Simulation summary

Q: What does DFT-LDA give for polar o-HfO2 co-doped on the cation sublattice with Lu (6.25%) and Ta (6.25%) (fully relaxed at zero stress, one Hf28Lu2Ta2O64 special quasirandom structure, uniform switching path that exchanges the polar and spacer layers) (remark: not checked against measurements; another path to the same state is lower)?
A: The activation barrier for ferroelectric switching is 127.1 meV per formula unit.

Q: What does DFT (PBEsol) give for polar orthorhombic (Pca21) ZrO2 with Gd on 6.25% of the cation sites and compensating vacancies on 1.56% of the O sites ((111) film at -2% biaxial strain, one quasi-random Zr30Gd2O63 cell, uniform polarization reversal with oxygen crossing the cation planes, through Pbcm) (remark: not checked against measurements; the polar phase is strongly distorted)?
A: The activation barrier for ferroelectric switching is 144.8 meV per formula unit, the energy of the switched state referenced to the as-built state, dopants staying on the same sites is 32.4 meV per formula unit and the spontaneous polarization Ps (half the switched charge along c) is 74.8 μC cm⁻².

Q: What does r2SCAN+rVV10 give for wurtzite AlN containing 33.3 at.% gadolinium relative to total cations (0 GPa, one Al32Gd16N48 quasirandom supercell, lowest of the unconstrained ferroelectric switching paths found, 48 formula units) (remark: not checked against measurements)?
A: The activation barrier for ferroelectric switching is 25.6 meV per formula unit.

Q: What does HSE06 on r2SCAN+rVV10 geometries give for wurtzite Al0.75Sc0.25N containing 8.33 at.% gallium relative to total cations ((0001) film, in-plane biaxial strain +1%, a single quasi-random Al32Sc12Ga4N48 configuration, best (lowest) unconstrained path found for reversing P in 48 f.u.) (remark: not checked against measurements)?
A: The activation barrier for ferroelectric switching is 68.5 meV per formula unit.

Q: What does r2SCAN+rVV10 give for polar orthorhombic (Pca21) HfO2 with La on 3.12% of the cation sites, Al on 3.12% of the cation sites and compensating vacancies on 1.56% of the O sites (stress-free, one quasi-random Hf30LaAlO63 cell, uniform polarization reversal with oxygen crossing the cation planes, through Pbcm) (remark: not checked against measurements)?
A: The activation barrier for ferroelectric switching is 153.2 meV per formula unit, the energy of the switched state referenced to the as-built state, dopants staying on the same sites is 3.1 meV per formula unit and the spontaneous polarization Ps (half the switched charge along c) is 68.1 μC cm⁻².

Task: estimate the DFT-LDA result for (Zn, Ti)-codoped w-AlN with Zn on 12.5% and Ti on 12.5% of cation sites (0 GPa, one Al36Zn6Ti6N48 quasirandom supercell, lowest of the unconstrained ferroelectric switching paths found, 48 formula units) (remark: not checked against measurements).
Answer: activation barrier for ferroelectric switching 78.7 meV per formula unit

Q: What does DFT (PBEsol) give for wurtzite Al0.75Sc0.25N containing 12.5 at.% lanthanum relative to total cations (stress-free, single Al30Sc12La6N48 special quasirandom structure, collective polarization reversal through the hexagonal-BN-like intermediate) (remark: not checked against measurements)?
A: The activation barrier for ferroelectric switching is 128.4 meV per formula unit, the energy of the switched state referenced to the as-built state, dopants staying on the same sites is 15.4 meV per formula unit and the spontaneous polarization Ps (half the switched charge along c) is 105.4 μC cm⁻².

Task: estimate the r2SCAN meta-GGA result for polar o-Hf0.5Zr0.5O2 co-doped on the cation sublattice with Gd (3.12%) and Ta (3.12%) (0 GPa, one Hf15Zr15GdTaO64 quasirandom supercell, lowest of the unconstrained ferroelectric switching paths found, 32 formula units) (remark: not checked against measurements).
Answer: activation barrier for ferroelectric switching 51.3 meV per formula unit

Q: What does r2SCAN+rVV10 give for polar orthorhombic (Pca21) ZrO2 (stress-free, uniform polarization reversal with oxygen crossing the cation planes, through Pbcm) (remark: not checked against measurements)?
A: The activation barrier for ferroelectric switching is 129.1 meV per formula unit and the spontaneous polarization Ps (half the switched charge along c) is 66.5 μC cm⁻².

Task: estimate the r2SCAN meta-GGA result for wurtzite GaN with Sc on 16.7% of the cation sites ((0001) film at +2% biaxial strain, one quasi-random Ga40Sc8N48 cell, uniform polarization reversal through the layered hexagonal structure) (remark: not checked against measurements).
Answer: activation barrier for ferroelectric switching 350.0 meV per formula unit and energy of the switched state referenced to the as-built state, dopants staying on the same sites 0.1 meV per formula unit

Q: What does r2SCAN+rVV10 give for polar orthorhombic (Pca21) HfO2 ((001) film at 0% biaxial strain, uniform polarization reversal through the tetragonal structure) (remark: not checked against measurements)?
A: The activation barrier for ferroelectric switching is 88.6 meV per formula unit and the spontaneous polarization Ps (half the switched charge along c) is 54.0 μC cm⁻².

Task: estimate the HSE06 on r2SCAN+rVV10 geometries result for Pca2₁ ZrO2 with 3.12% Mg on cation sites, compensated by vacancies on 1.56% of O sites ((001) film, +1% biaxial strain, Zr31MgO63 SQS cell, homogeneous polarization switching via Pbcm with O crossing the cation planes) (remark: not checked against measurements).
Answer: activation barrier for ferroelectric switching 164.1 meV per formula unit